Computed values

We ran rev-vdW-DF2 on the band of the symmetric C-H stretch of CH3 bonded to Ge (one mode per cell) at the reacting site after the step SiH3CH3(g) → SiH3* + CH3* (at neighbouring atoms of two dimers in one row (bare Ge and bare Ge)) on Si(001)-(2×1):H surface (termination intact outside the sites involved) (2.4 nm² per periodic cell) (remark: the product may have lower forms) and found that its vibrational frequency in the harmonic approximation is 2945 cm^-1.
When the band of the antisymmetric deformation of CH3 bonded to O (mixed with the antisymmetric deformation of CH3 bonded to C; 2 modes per cell) at the reacting site after the step O-H* + Hf(MeCp)2Me(OMe) → O-Hf(MeCp)2(OMe)* + CH4 on α-cristobalite SiO2(101) with 4.9 single silanols per nm² (1.6 nm² cell) is calculated with r²SCAN+rVV10 (remark: such values missed their lab check in r2SCAN+rVV10; the product may have lower forms), the intensity-weighted mean harmonic frequency is 1489 cm^-1 and the harmonic wavenumber ν̃ of the deuterated analogue (D instead of H) is 1072 cm^-1.